Calculated properties

With HSE, we obtain for Si_{Sn} in Cu2ZnSnS4 [I-42m] (1 of 4 replaced) a theoretical width of the largest electronic gap close to EF of 1.485 eV and a theoretical HOMO-LUMO energy gap ΔEHL of 1.485 eV.

With GGA-PBEsol, we obtain for a slab cut parallel to the (10-11) plane of CoNi2Al2 (roughly 9 angstroms thick, using the ordered phase's crystallographic axes, outermost aluminum atoms replaced by silicon) a mean nearest-neighbour distance of 2.289 Å, a vertical distance between the top and bottom atoms of 7.485 Å and a dNN between a substituted site and the rest of the film of 2.234 Å.

With r2SCAN+rVV10, we obtain for Pt4SSe5Te2 [P1] a N(E) within ~0.4 eV of EF of 0.267 states/eV per atom.

With SCAN+rVV10, we obtain for neutral Va_{Cl} in Rb5H3Cl2 [C2/m] (relative to the pure elements, supercell of 30 atoms) (remark: doubtful: it includes the strain energy of another functional's geometry) an E_form of 4.89 eV.

Calculations on Bi_{Sn} (site 1 of 2) in MgGeSn2O6 [R3] (1 of 8 replaced) with DFT-LDA (remark: doubtful: it includes the strain energy of another functional's geometry) yield an energy of substitution of 2.23 eV.

With HSE12, we obtain for Sn2Ge2SeTe3 [P-1] a theoretical band gap Eg of 0.53 eV.

With vdW-DF-C09, we obtain for the (010) surface of LaY2ScO6 [Cm] (3.7 Å film) an IP of 4.60 eV.

Calculations on a (11-20) slab of Sc2PAs [R-3m] (7.5 Å slab) with SCAN+rVV10 (remark: doubtful: it includes the strain energy of another functional's geometry) yield a surface energy σ of 1.66 J m⁻².